ordered Mg0.5Hg0.5S (Pmc21, no. 26)
functional: AM05
volume: 24.2 Å³/atom

HfZrNiGa3 (R3m, no. 160)
functional: SevenNet-0 (machine-learned potential)
volume: 16.1 Å³/atom